Computed values

KFeCr2O8 in C2/m, (001) plane strained biaxially by +1% by SevenNet-l3i5 (machine-learned potential) -> strain energy per atom 0.758 meV per atom, average in-plane normal stress (+ tensile, − compressive) 0.748 GPa
AlBN2 in P3m1, uniaxially strained by +2.4% along [0001] by CHGNet 0.3.0 (machine-learned potential) (remark: without LO-TO splitting) -> ω_max(Γ) 928 cm-1
BSb in F-43m by PBE+D3(BJ) -> cell volume per atom 18.3 Å^3/atom
SnSi3C4 in P-43m by DFT (LDA) (remark: without LO-TO splitting) -> ω_max(Γ) 801 cm-1
Ti2Ta2Al5Ni in P4mm by PET-OMat-S (machine-learned potential) -> lowest zone-center optical phonon frequency (negative if imaginary) 55.40 cm-1
copper(I) fluoride in P63mc by DFT-PBE -> cell volume per atom 12.0 Å^3/atom
Cu2GeSTe2 in P3m1 by DFT-PBEsol -> cell volume per atom 19.2 Å^3/atom
CdSnTe3 in R3m, uniaxially strained by +3% along [1-100] by DFT-PBE -> cell volume per atom 31.2 Å^3/atom
TaSnS4, 2D sheet, biaxial strain ε_∥ = -1.2% by DFT (LDA) (remark: doubtful) -> strain energy per atom 3.274 meV per atom
LaSi6 in Cmcm by DFT (LDA) (remark: doubtful) -> unit cell dimension a 4.473 angstrom, cell parameter along the b axis 10.10 angstrom
HfSnS4, sheet by DFT-HSE06 -> theoretical direct band gap 1.974 eV
HfZr2N3 in I4/mmm by DFT-PBEsol -> ΔE_f -1.97 eV per atom
SnPbSi6 in R3m by GFN1-xTB (tight binding) -> bulk elastic modulus 46 GPa
PtPd3Ge4 in Pm, lattice parameters set to PtNi3Ge4 values by RPBE -> N(E) within ~0.2 eV of E_F 0.234 states/eV per atom
zinc metasilicate in Cm, uniaxially strained by -2% along [001] by PBE+D3 -> CBM effective mass 0.31 m_e
CoCu in Pm-3m by EAM (force field) -> cell volume per atom 11.7 Å^3/atom
cubic scandium nitride by DFT-HSE06 -> theoretical VBM–CBM gap 0.91 eV; vs measured: band gap = 0.9 eV
Sc2Ge2O5 in P-3m1 by r2SCAN+rVV10 -> cell volume per atom 12.8 Å^3/atom
ZrMoRu2N2 in P4mm, pressure: 6 GPa by DFT-PBE -> theoretical VBM–CBM gap 0.00 eV
Ga3AlAs4 in Cm, uniaxially strained by +4.5% along [001] by HSE06@PBE -> theoretical direct band gap 1.163 eV; vs measured: Ga0.75Al0.25As (alloy, F-43m): band gap = 1.81 eV (film, 300 K, direct, reflectivity)
BaCaF2Cl2 in R-3m by HSE06@PBE -> theoretical VBM–CBM gap 5.34 eV
Hf5ZrN6 in C2/m, (001) plane strained biaxially by -3% by DFT-PBE -> N(E) within ~0.4 eV of E_F 0.281 states/eV per atom
Ba2TiPbO6 in P4/mmm by DFT-PBEsol -> theoretical direct band gap 1.379 eV
MoSeTe in P-6m2, (0001) plane strained biaxially by -2% by rev-vdW-DF2 -> strain perpendicular to the (0001) plane 1.008 %